| Compound | Space group | Case | Theory | Calculated band gap [eV] |
|---|---|---|---|---|
| cubic nickel zirconium fluoride (NiZrF₆) | Fm-3m | - | PW91 | 1.7 |
| zirconium(IV) sulfide | - | sheet, -1.5% biaxial strain in its plane | LDA | 0.8 |